Calculated properties

[LAK] TiW2Ir (space group P4_2/mmc): computed energy gap = 0.0 eV